Simulation summary

r2SCAN on HSE06 geometries predicts that the point defect Vac_{Ge} in rutile GeO2 (charge -3, spin 1/2, about C1 symmetry, nucleus: Ge with 6 O at 1.76 to 1.98 Å, 4.33 Å from the atom with the most spin) has a germanium-73 quadrupole coupling constant (QCC) of 23.5 MHz and an atomic spin population (Voronoi partitioning) of -0.001 electrons.